Computed values

Q: What does LDA give for trigonal Pb8C7Ge [#156]?
A: The density of states within about 0.4 eV of the Fermi level is 0.225 states/eV per atom.